Simulation summary

formula; symmetry; case; functional; remark; WF [eV]
AuAg₈; I4/mmm; (110) facet, 18.2 Å thick film; r²SCAN+SOC; -; 4.24
Pd₂Au₈Ag; -; (110)-oriented slab, thickness ≈ 8 Å, indices referred to the ordered cell, Cu substituted for the outermost Au; PBEsol; -; 4.96
Ir₂ZnGa; P4/mmm; (110) facet, 12.7 Å thick film; r2SCAN; -; 5.10
La6In2N; -; (111) film, about 12 Å thick (on the ordered crystal's own axes), with Fe for the outermost In; PBEsol; -; 3.15
Ru₄Ni₃; -; (100)-oriented slab, parent-cubic {221} orientation, thickness of about 8 Å, with replacement of the outermost ruthenium by iridium; LDA; -; 4.78
BaAgGa₃; I4mm; (100) facet, 6.7 Å thick film; HSE06; -; 3.21
BaPtPdIn₂; P4/nmm; (100) facet, 9.5 Å thick film; WC; doubtful: the cells may differ in a second way, such as a distortion that only some of them made, so their differences needn't come from the stated change; 3.12
Ba₄Mg₅La; P4/mmm; (110) facet, 5.9 Å thick film; SOGGA; -; 2.60
WAgCu; -; (100)-oriented slab, approximately 11 Å thick, with Ni on the outermost Ag sites; PBEsol; -; 4.64
Ti₃InS₆; R3̄; (112̄0) facet, 5.8 Å thick film; PBEsol; -; 4.69
full-Heusler TiFe₂Si; -; (110) facet, 8.0 Å thick film; LDA; -; 4.69
TiW₃; Fm3̄m; (110) facet, 11.1 Å thick film; PBEsol; -; 4.78
ScCuIn; P6₃/mmc; (112̄0) facet, 6.7 Å thick film; LDA; -; 4.45
CaLaZn; I4mm; (100) facet, 7.2 Å thick film; WC; -; 1.93
Sc₃ZnAl₃Ge₂; P6̄2m; (101̄0) facet, 11.7 Å thick film; LDA; -; 3.52
La₆IrSn₂; P6̄2m; (101̄0) facet, 22.0 Å thick film; r²SCAN+SOC; -; 2.52
Sc4IrCu2In; R-3m; (11-20) surface, 7.0 Å film; PBEsol; -; 3.78
PdSbF₆; Fm3̄m; (001) facet, 8.3 Å thick film; HISS; -; 6.41
Mg₃TiNi₄; P4/mmm; (110) facet, 10.5 Å thick film; BEEF-vdW; -; 4.16
Ba₂As; Fm3̄m; (110) facet, 16.4 Å thick film; r2SCAN; -; 2.40
La₂Pt₃PdSn₂; P3m1; (112̄0) facet, 9.2 Å thick film; HSE06; -; 3.68
Zr₂NbSi₂; P4/mbm; (100) facet, 10.3 Å thick film; HSEsol; -; 3.67
HfTi₂Te₆; P3̄1m; free-standing 2D crystal, 4 layers thick; SCAN+rVV10; doubtful; 4.97
Y₆GeTe₃Se₂; C2/m; (010) facet, 18.6 Å thick film; r2SCAN; -; 2.71